formula, case, functional, remark, BE(C 1s) relative to E_vac of the surface prior to adsorption (single-line experimental calibration) [eV]
"SiO2(101) (α-cristobalite, single SiOH: 4.9 nm⁻²)", "C atom (in C7H9O2Si; bonded to 3 H and O) of the adsorbed product of the step O-SiPh(OMe)2* + H2O → O-SiPh(OH)(OMe)* + MeOH (earlier: SiPh(OMe)3 binds at O-H and loses OMe as MeOH), coverage 0.61 × 10¹⁴ cm⁻²", PBEsol ΔSCF on r²SCAN+rVV10 geometries, "its lab check passed, but had no case like this; the product may have lower forms", 291.90